{"formula": "the gas-phase ligand exchange Rh(CH3)Cl2 + Al(CH3)3 → Rh(CH3)2Cl + Al(CH3)2Cl", "xc": "ωB97X-D3(BJ)", "distance between the newly bonded Rh and C atoms in the first product [Å]": 1.97, "Rh-C Mayer BO (bond formed, product 1)": 1.10, "Rh Hirshfeld charge (first product) [e]": 0.41, "newly formed Al–Cl bond distance in product 2 [Å]": 2.11, "BO_Mayer(Al–Cl) of the new bond in product 2": 1.14, "Hirshfeld partial charge q(Al) in the second product [e]": 0.58}
{"formula": "reaction of Rh(CH2CHCH2)3 with PH3 to form Rh(CH2CHCH2)2(PH2) and CH3CHCH2 in the gas phase", "xc": "ωB97X-D3(BJ)", "d(Rh-C) for the reacting bond of reactant 1 [Å]": 2.13, "Mayer's bond order for the reacting rhodium-carbon bond in the first-listed reactant": 1.77, "first reactant's Hirshfeld charge on rhodium [e]": 0.39, "separation between the H and P atoms of the second reactant's reacting bond [Å]": 1.42, "Mayer bond order of the reacting H-P bond in the second reactant": 0.98}
{"formula": "the gas-phase protolysis Rh(EtCp)(CO)2 + CH3SH → Rh(CH3S)(CO)2 + EtCpH", "case": "EtCpH: 1-ethylcyclopentadiene", "xc": "ωB97X-D3(BJ)", "d(Rh-C) for the reacting bond of reactant 1 [Å]": 2.22, "Mayer's bond order for the reacting rhodium-carbon bond in the first-listed reactant": 1.67, "first reactant's Hirshfeld charge on rhodium [e]": 0.21, "separation between the H and S atoms of the second reactant's reacting bond [Å]": 1.34, "Mayer bond order of the reacting H-S bond in the second reactant": 0.98}